Si2CGe (space group I-42d), (110) surface, 8.8 Å film by HSE03 → ionization potential 4.94 eV